a single gas-phase pair of neutral F and Ni atoms (lowest electronic state found, relative to the separate atoms) was studied in scalar-relativistic Hartree-Fock (remark: not checked against measurements), where its interatomic potential energy U(r) at r = 0.9 Å equals 55.66 eV, its interatomic potential energy U(r) at r = 1 Å equals 33.36 eV, its interatomic potential energy U(r) at r = 1.1 Å equals 19.25 eV, its interatomic potential energy U(r) at r = 1.2 Å equals 10.19 eV, its interatomic potential energy U(r) at r = 1.3 Å equals 4.520 eV and its interatomic potential energy U(r) at r = 1.4 Å equals 1.024 eV. Within scalar-relativistic ωB97M-V, a single gas-phase pair of neutral Ge and Ir atoms (lowest electronic state found, relative to the separate atoms) (remark: not checked against measurements) is found to have an interatomic potential energy U(r) at r = 0.8 Å of 494.8 eV and an interatomic potential energy U(r) at r = 0.9 Å of 301.5 eV. Within scalar-relativistic Hartree-Fock, a single gas-phase pair of neutral As and Sn atoms (lowest electronic state found, relative to the separate atoms) (remark: not checked against measurements) is found to have an interatomic potential energy U(r) at r = 2.2 Å of 0.055 eV. Within scalar-relativistic ωB97M-V, a single gas-phase pair of neutral B and Na atoms (lowest electronic state found, relative to the separate atoms) (remark: not checked against measurements) is found to have an interatomic potential energy U(r) at r = 0.25 Å of 885.4 eV, an interatomic potential energy U(r) at r = 0.3 Å of 627.9 eV, an interatomic potential energy U(r) at r = 0.35 Å of 455.3 eV, an interatomic potential energy U(r) at r = 0.4 Å of 331.9 eV, an interatomic potential energy U(r) at r = 0.45 Å of 243.3 eV and an interatomic potential energy U(r) at r = 0.5 Å of 179.8 eV. an isolated pair of neutral Hf and Pt atoms (lowest electronic state found, relative to the separate atoms) was studied in scalar-relativistic PBE0 (remark: not checked against measurements), where its interatomic potential energy U(r) at r = 0.45 Å equals 7421.4 eV, its interatomic potential energy U(r) at r = 0.5 Å equals 5219.0 eV, its interatomic potential energy U(r) at r = 0.6 Å equals 2635.3 eV, its interatomic potential energy U(r) at r = 0.7 Å equals 1430.9 eV, its interatomic potential energy U(r) at r = 0.8 Å equals 811.5 eV and its interatomic potential energy U(r) at r = 0.9 Å equals 472.7 eV. Within scalar-relativistic r2SCAN, a single gas-phase pair of neutral F and Zr atoms (lowest electronic state found, relative to the separate atoms) (remark: not checked against measurements) is found to have an interatomic potential energy U(r) at r = 0.15 Å of 11792.1 eV, an interatomic potential energy U(r) at r = 0.2 Å of 6926.7 eV, an interatomic potential energy U(r) at r = 0.25 Å of 4357.7 eV, an interatomic potential energy U(r) at r = 0.3 Å of 2852.2 eV, an interatomic potential energy U(r) at r = 0.35 Å of 1939.0 eV and an interatomic potential energy U(r) at r = 0.4 Å of 1367.7 eV. Within scalar-relativistic MP2, a single gas-phase pair of neutral Ca and Te atoms (lowest electronic state found, relative to the separate atoms) (remark: not checked against measurements) is found to have an interatomic potential energy U(r) at r = 0.6 Å of 1039.2 eV, an interatomic potential energy U(r) at r = 0.7 Å of 617.9 eV, an interatomic potential energy U(r) at r = 0.8 Å of 392.4 eV, an interatomic potential energy U(r) at r = 0.9 Å of 260.8 eV, an interatomic potential energy U(r) at r = 1 Å of 178.5 eV and an interatomic potential energy U(r) at r = 1.1 Å of 123.3 eV. Within scalar-relativistic CCSD(T), a single gas-phase pair of neutral Ru and Rh atoms (lowest electronic state found, relative to the separate atoms) (remark: not checked against measurements; less sure, as one determinant describes the pair poorly) is found to have an interatomic potential energy U(r) at r = 1.8 Å of -0.234 eV and an interatomic potential energy U(r) at r = 2 Å of -2.394 eV. Within scalar-relativistic ωB97M-V, a single gas-phase pair of neutral Al and Ge atoms (lowest electronic state found, relative to the separate atoms) (remark: not checked against measurements) is found to have an interatomic potential energy U(r) at r = 0.5 Å of 828.9 eV, an interatomic potential energy U(r) at r = 0.6 Å of 485.8 eV, an interatomic potential energy U(r) at r = 0.7 Å of 281.9 eV, an interatomic potential energy U(r) at r = 0.8 Å of 166.4 eV, an interatomic potential energy U(r) at r = 0.9 Å of 102.5 eV and an interatomic potential energy U(r) at r = 1 Å of 66.04 eV. a single gas-phase pair of neutral Na and Se atoms (lowest electronic state found, relative to the separate atoms) was studied in scalar-relativistic PBE0 (remark: not checked against measurements), where its interatomic potential energy U(r) at r = 0.5 Å equals 762.3 eV, its interatomic potential energy U(r) at r = 0.6 Å equals 447.8 eV, its interatomic potential energy U(r) at r = 0.7 Å equals 264.4 eV, its interatomic potential energy U(r) at r = 0.8 Å equals 156.5 eV, its interatomic potential energy U(r) at r = 0.9 Å equals 95.39 eV and its interatomic potential energy U(r) at r = 1 Å equals 60.33 eV. a single gas-phase pair of neutral Sc and Y atoms (lowest electronic state found, relative to the separate atoms) was studied in scalar-relativistic Hartree-Fock (remark: not checked against measurements), where its interatomic potential energy U(r) at r = 0.6 Å equals 842.5 eV, its interatomic potential energy U(r) at r = 0.7 Å equals 520.1 eV, its interatomic potential energy U(r) at r = 0.8 Å equals 327.8 eV, its interatomic potential energy U(r) at r = 0.9 Å equals 208.9 eV, its interatomic potential energy U(r) at r = 1 Å equals 136.7 eV and its interatomic potential energy U(r) at r = 1.1 Å equals 91.36 eV. a single gas-phase pair of neutral Zr and Hg atoms (lowest electronic state found, relative to the separate atoms) was studied in scalar-relativistic LDA (remark: not checked against measurements), where its interatomic potential energy U(r) at r = 0.35 Å equals 10732.8 eV, its interatomic potential energy U(r) at r = 0.4 Å equals 7387.8 eV, its interatomic potential energy U(r) at r = 0.45 Å equals 5168.0 eV, its interatomic potential energy U(r) at r = 0.5 Å equals 3676.5 eV, its interatomic potential energy U(r) at r = 0.6 Å equals 2004.7 eV and its interatomic potential energy U(r) at r = 0.7 Å equals 1171.2 eV. a single gas-phase pair of neutral Si and Os atoms (lowest electronic state found, relative to the separate atoms) was studied in scalar-relativistic MP2 (remark: not checked against measurements; lacks spin-orbit coupling, which matters here), where its interatomic potential energy U(r) at r = 1.5 Å equals 7.593 eV, its interatomic potential energy U(r) at r = 1.6 Å equals 2.527 eV, its interatomic potential energy U(r) at r = 1.8 Å equals -2.771 eV and its interatomic potential energy U(r) at r = 2 Å equals -4.454 eV. an isolated pair of neutral Mg and Hg atoms (lowest electronic state found, relative to the separate atoms) was studied in scalar-relativistic CCSD(T) (remark: not checked against measurements), where its interatomic potential energy U(r) at r = 0.6 Å equals 803.7 eV, its interatomic potential energy U(r) at r = 0.7 Å equals 479.3 eV, its interatomic potential energy U(r) at r = 0.8 Å equals 301.4 eV, its interatomic potential energy U(r) at r = 0.9 Å equals 195.5 eV, its interatomic potential energy U(r) at r = 1 Å equals 127.4 eV and its interatomic potential energy U(r) at r = 1.1 Å equals 83.61 eV. a single gas-phase pair of neutral Zn and Pd atoms (lowest electronic state found, relative to the separate atoms) was studied in scalar-relativistic CCSD(T) (remark: not checked against measurements), where its interatomic potential energy U(r) at r = 0.6 Å equals 1095.8 eV, its interatomic potential energy U(r) at r = 0.7 Å equals 614.5 eV, its interatomic potential energy U(r) at r = 0.8 Å equals 368.8 eV, its interatomic potential energy U(r) at r = 0.9 Å equals 230.3 eV, its interatomic potential energy U(r) at r = 1 Å equals 145.9 eV and its interatomic potential energy U(r) at r = 1.1 Å equals 93.02 eV. Within scalar-relativistic Hartree-Fock, an isolated pair of neutral Y and Zr atoms (lowest electronic state found, relative to the separate atoms) (remark: not checked against measurements) is found to have an interatomic potential energy U(r) at r = 1.3 Å of 60.57 eV, an interatomic potential energy U(r) at r = 1.4 Å of 40.60 eV, an interatomic potential energy U(r) at r = 1.5 Å of 27.28 eV, an interatomic potential energy U(r) at r = 1.6 Å of 18.24 eV, an interatomic potential energy U(r) at r = 1.8 Å of 8.199 eV and an interatomic potential energy U(r) at r = 2 Å of 3.624 eV. a single gas-phase pair of neutral N and V atoms (lowest electronic state found, relative to the separate atoms) was studied in scalar-relativistic PBE0 (remark: not checked against measurements), where its interatomic potential energy U(r) at r = 1.4 Å equals -3.950 eV. Within scalar-relativistic LDA, a single gas-phase pair of neutral Br and La atoms (lowest electronic state found, relative to the separate atoms) (remark: not checked against measurements) is found to have an interatomic potential energy U(r) at r = 1.3 Å of 73.37 eV, an interatomic potential energy U(r) at r = 1.4 Å of 49.11 eV, an interatomic potential energy U(r) at r = 1.5 Å of 32.43 eV, an interatomic potential energy U(r) at r = 1.6 Å of 20.61 eV, an interatomic potential energy U(r) at r = 1.8 Å of 6.170 eV and an interatomic potential energy U(r) at r = 2 Å of -0.722 eV. an isolated pair of neutral Fe and Ba atoms (lowest electronic state found, relative to the separate atoms) was studied in scalar-relativistic Hartree-Fock (remark: not checked against measurements), where its interatomic potential energy U(r) at r = 2.2 Å equals 4.016 eV. a single gas-phase pair of neutral Ne and Ba atoms (lowest electronic state found, relative to the separate atoms) was studied in scalar-relativistic Hartree-Fock (remark: not checked against measurements), where its interatomic potential energy U(r) at r = 0.2 Å equals 9831.0 eV, its interatomic potential energy U(r) at r = 0.25 Å equals 6059.0 eV, its interatomic potential energy U(r) at r = 0.3 Å equals 4028.2 eV, its interatomic potential energy U(r) at r = 0.4 Å equals 1991.7 eV, its interatomic potential energy U(r) at r = 0.45 Å equals 1439.8 eV and its interatomic potential energy U(r) at r = 0.5 Å equals 1067.4 eV. Within scalar-relativistic r2SCAN, a single gas-phase pair of neutral Na and Sr atoms (lowest electronic state found, relative to the separate atoms) (remark: not checked against measurements) is found to have an interatomic potential energy U(r) at r = 0.5 Å of 880.9 eV, an interatomic potential energy U(r) at r = 0.6 Å of 510.6 eV, an interatomic potential energy U(r) at r = 0.7 Å of 299.6 eV, an interatomic potential energy U(r) at r = 0.8 Å of 185.3 eV, an interatomic potential energy U(r) at r = 0.9 Å of 121.3 eV and an interatomic potential energy U(r) at r = 1 Å of 83.27 eV. a single gas-phase pair of neutral B and Au atoms (lowest electronic state found, relative to the separate atoms) was studied in scalar-relativistic ωB97M-V (remark: not checked against measurements), where its interatomic potential energy U(r) at r = 0.5 Å equals 633.0 eV, its interatomic potential energy U(r) at r = 0.6 Å equals 361.7 eV, its interatomic potential energy U(r) at r = 0.7 Å equals 211.8 eV, its interatomic potential energy U(r) at r = 0.8 Å equals 123.1 eV, its interatomic potential energy U(r) at r = 0.9 Å equals 72.01 eV and its interatomic potential energy U(r) at r = 1 Å equals 42.14 eV. a single gas-phase pair of neutral Al and Bi atoms (lowest electronic state found, relative to the separate atoms) was studied in scalar-relativistic LDA (remark: not checked against measurements), where its interatomic potential energy U(r) at r = 0.6 Å equals 909.4 eV, its interatomic potential energy U(r) at r = 0.7 Å equals 550.5 eV, its interatomic potential energy U(r) at r = 0.8 Å equals 340.6 eV and its interatomic potential energy U(r) at r = 0.9 Å equals 211.7 eV. Within scalar-relativistic ωB97M-V, a single gas-phase pair of neutral Co and La atoms (lowest electronic state found, relative to the separate atoms) (remark: not checked against measurements) is found to have an interatomic potential energy U(r) at r = 0.7 Å of 679.5 eV, an interatomic potential energy U(r) at r = 0.8 Å of 397.6 eV, an interatomic potential energy U(r) at r = 0.9 Å of 230.9 eV, an interatomic potential energy U(r) at r = 1 Å of 134.3 eV, an interatomic potential energy U(r) at r = 1.1 Å of 78.60 eV and an interatomic potential energy U(r) at r = 1.2 Å of 45.89 eV. a single gas-phase pair of neutral Ne and Sr atoms (lowest electronic state found, relative to the separate atoms) was studied in scalar-relativistic PBE0 (remark: not checked against measurements), where its interatomic potential energy U(r) at r = 3 Å equals 0.125 eV, its interatomic potential energy U(r) at r = 3.25 Å equals 0.074 eV and its interatomic potential energy U(r) at r = 3.5 Å equals 0.040 eV. Within scalar-relativistic CCSD(T), a single gas-phase pair of neutral N and Ta atoms (lowest electronic state found, relative to the separate atoms) (remark: not checked against measurements; lacks spin-orbit coupling, which matters here) is found to have an interatomic potential energy U(r) at r = 0.8 Å of 132.4 eV, an interatomic potential energy U(r) at r = 0.9 Å of 74.11 eV, an interatomic potential energy U(r) at r = 1 Å of 40.52 eV, an interatomic potential energy U(r) at r = 1.1 Å of 20.85 eV, an interatomic potential energy U(r) at r = 1.2 Å of 8.896 eV and an interatomic potential energy U(r) at r = 1.3 Å of 1.472 eV. a single gas-phase pair of neutral Cu and Pt atoms (lowest electronic state found, relative to the separate atoms) was studied in scalar-relativistic MP2 (remark: not checked against measurements; lacks spin-orbit coupling, which matters here), where its interatomic potential energy U(r) at r = 1 Å equals 163.2 eV, its interatomic potential energy U(r) at r = 1.1 Å equals 100.6 eV, its interatomic potential energy U(r) at r = 1.2 Å equals 62.30 eV, its interatomic potential energy U(r) at r = 1.5 Å equals 13.01 eV, its interatomic potential energy U(r) at r = 1.6 Å equals 6.808 eV and its interatomic potential energy U(r) at r = 1.8 Å equals 0.504 eV. Within scalar-relativistic r2SCAN, a single gas-phase pair of neutral Ti and Xe atoms (lowest electronic state found, relative to the separate atoms) (remark: not checked against measurements; r2SCAN's free Ti atom has a configuration that isn't the lowest in CCSD(T)) is found to have an interatomic potential energy U(r) at r = 1.6 Å of 20.96 eV, an interatomic potential energy U(r) at r = 1.8 Å of 10.32 eV, an interatomic potential energy U(r) at r = 2 Å of 4.940 eV, an interatomic potential energy U(r) at r = 2.2 Å of 2.270 eV, an interatomic potential energy U(r) at r = 2.4 Å of 0.981 eV and an interatomic potential energy U(r) at r = 2.6 Å of 0.384 eV. an isolated pair of neutral Ne and Na atoms (lowest electronic state found, relative to the separate atoms) was studied in scalar-relativistic LDA (remark: not checked against measurements), where its interatomic potential energy U(r) at r = 0.35 Å equals 782.6 eV, its interatomic potential energy U(r) at r = 0.4 Å equals 550.1 eV, its interatomic potential energy U(r) at r = 0.45 Å equals 396.3 eV, its interatomic potential energy U(r) at r = 0.5 Å equals 292.6 eV, its interatomic potential energy U(r) at r = 0.6 Å equals 172.6 eV and its interatomic potential energy U(r) at r = 0.7 Å equals 113.8 eV. a single gas-phase pair of neutral Br and Ru atoms (lowest electronic state found, relative to the separate atoms) was studied in scalar-relativistic r2SCAN (remark: not checked against measurements), where its interatomic potential energy U(r) at r = 1.3 Å equals 43.78 eV, its interatomic potential energy U(r) at r = 1.4 Å equals 27.03 eV, its interatomic potential energy U(r) at r = 1.5 Å equals 16.12 eV, its interatomic potential energy U(r) at r = 1.6 Å equals 8.793 eV, its interatomic potential energy U(r) at r = 1.8 Å equals 0.963 eV and its interatomic potential energy U(r) at r = 2 Å equals -2.149 eV. Within scalar-relativistic LDA, a single gas-phase pair of neutral Mg and Au atoms (lowest electronic state found, relative to the separate atoms) (remark: not checked against measurements) is found to have an interatomic potential energy U(r) at r = 1.2 Å of 46.66 eV, an interatomic potential energy U(r) at r = 1.3 Å of 29.55 eV, an interatomic potential energy U(r) at r = 1.4 Å of 18.52 eV, an interatomic potential energy U(r) at r = 1.5 Å of 11.29 eV, an interatomic potential energy U(r) at r = 1.6 Å of 6.499 eV and an interatomic potential energy U(r) at r = 1.8 Å of 1.160 eV. a single gas-phase pair of neutral B and V atoms (lowest electronic state found, relative to the separate atoms) was studied in scalar-relativistic Hartree-Fock (remark: not checked against measurements), where its interatomic potential energy U(r) at r = 0.35 Å equals 738.1 eV, its interatomic potential energy U(r) at r = 0.4 Å equals 530.0 eV, its interatomic potential energy U(r) at r = 0.45 Å equals 393.9 eV, its interatomic potential energy U(r) at r = 0.5 Å equals 299.2 eV, its interatomic potential energy U(r) at r = 0.6 Å equals 174.1 eV and its interatomic potential energy U(r) at r = 0.7 Å equals 99.65 eV.